r²SCAN run on WB4 (Immm) finished: minimum optical phonon frequency ω_min at the Γ point (imaginary modes negative) = 299.1 cm^-1
GGA-PBEsol run on W3MoO12 (Cm), +2.4% uniaxial deformation along [100] finished: ΔE vs. the undeformed cell = 4.213 meV/atom, tension-positive uniaxial stress = 2.408 GPa